Calculated properties

Calculations on FeCo4Ni2Pd [Pm] with SevenNet-0 (machine-learned potential) yield a Hill shear modulus of 67.74 GPa, a Hill-averaged Young's modulus of 180.4 GPa, a Poisson's ratio from the Hill-averaged bulk and shear moduli of 0.332, a polycrystalline longitudinal sound velocity of 5.371 km/s, a polycrystalline transverse sound velocity of 2.696 km/s and a Debye temperature from elastic constants of 399.1 K. With MACE-MPA-0 (machine-learned potential), we obtain for Sc3Hf2NbIr6 [Cmmm] a Hill shear modulus of 60.36 GPa, a Hill-averaged Young's modulus of 162.9 GPa, a Poisson's ratio from the Hill-averaged bulk and shear moduli of 0.349, a polycrystalline longitudinal sound velocity of 4.287 km/s, a polycrystalline transverse sound velocity of 2.062 km/s and a Debye temperature from elastic constants of 268.7 K. With MACE-MPA-0 (machine-learned potential), we obtain for CaSn2Te3 [Immm] a Hill shear modulus of 20.64 GPa, a Hill-averaged Young's modulus of 52.18 GPa, a Poisson's ratio from the Hill-averaged bulk and shear moduli of 0.264, a polycrystalline longitudinal sound velocity of 3.421 km/s, a polycrystalline transverse sound velocity of 1.937 km/s and a Debye temperature from elastic constants of 199.5 K. Calculations on Co2Pt3Ni2 [Cm] with EAM (force field) yield a Hill shear modulus of 57.79 GPa, a Hill-averaged Young's modulus of 158.6 GPa, a Poisson's ratio from the Hill-averaged bulk and shear moduli of 0.372, a polycrystalline longitudinal sound velocity of 4.271 km/s, a polycrystalline transverse sound velocity of 1.925 km/s and a Debye temperature from elastic constants of 278.6 K. With BLYP, we obtain for AgBC4N4 [P-43m] a Hill shear modulus of 4.01 GPa, a Hill-averaged Young's modulus of 11.58 GPa, a C11 of 37.02 GPa, a C12 of 32.78 GPa and a C44 of 6.14 GPa. Calculations on SiSn [P63mc] with PBEsol yield a Hill shear modulus of 38.47 GPa, a Hill-averaged Young's modulus of 95.72 GPa, a C11 of 119.8 GPa, a C12 of 38.61 GPa, a C13 of 26.75 GPa and a C33 of 137.2 GPa. With PET-OMAD-S (machine-learned potential), we obtain for BeZn5S5Se [P3m1] a Hill shear modulus of 35.09 GPa, a Hill-averaged Young's modulus of 91.24 GPa, a C11 of 122.6 GPa, a C12 of 55.89 GPa, a C13 of 43.56 GPa and a C33 of 154.3 GPa. With PET-OMat-S (machine-learned potential), we obtain for Au2In2S3Te [C2] a Hill shear modulus of 10.03 GPa, a Hill-averaged Young's modulus of 24.82 GPa, a Poisson's ratio from the Hill-averaged bulk and shear moduli of 0.237, a polycrystalline longitudinal sound velocity of 2.152 km/s, a polycrystalline transverse sound velocity of 1.264 km/s and a Debye temperature from elastic constants of 137.4 K. Calculations on cubic Laves phase ScCo2 with MACE-MPA-0 (machine-learned potential) yield a Hill shear modulus of 51.50 GPa, a Hill-averaged Young's modulus of 138.0 GPa, a C11 of 196.0 GPa, a C12 of 117.1 GPa, a C44 of 61.55 GPa and a Poisson's ratio from the Hill-averaged bulk and shear moduli of 0.340. Calculations on FeCoZn [P63/mmc] with PET-OMat-S (machine-learned potential) yield a Hill shear modulus of 39.10 GPa, a Hill-averaged Young's modulus of 108.2 GPa, a C11 of 255.0 GPa, a C12 of 156.5 GPa, a C13 of 60.79 GPa and a C33 of 330.2 GPa. With PET-OMat-S (machine-learned potential), we obtain for Cu2HgZrS2Te2 [C2] a Hill shear modulus of 13.83 GPa, a Hill-averaged Young's modulus of 38.13 GPa, a Poisson's ratio from the Hill-averaged bulk and shear moduli of 0.378, a polycrystalline longitudinal sound velocity of 3.455 km/s, a polycrystalline transverse sound velocity of 1.528 km/s and a Debye temperature from elastic constants of 173.6 K. With PET-OMat-S (machine-learned potential), we obtain for Cd4Sn4S2Te5Se [P2/m] a Hill shear modulus of 18.55 GPa, a Hill-averaged Young's modulus of 49.25 GPa, a Poisson's ratio from the Hill-averaged bulk and shear moduli of 0.328, a polycrystalline longitudinal sound velocity of 3.378 km/s, a polycrystalline transverse sound velocity of 1.711 km/s and a Debye temperature from elastic constants of 188.2 K.